DFT results

According to HSE06 on r²SCAN geometries, an O atom (bonded to 1 In, 1 Ga and 1 Zn at 1.84 to 2.09 Å) in a-InGaZnO4 (low density, 5.53 g/cc) (defect-free, quenched sample 7) (remark: such values missed their lab check; a learned potential made the glass) has an electric quadrupole coupling constant C_Q of the O-17 nucleus of 4.08 MHz.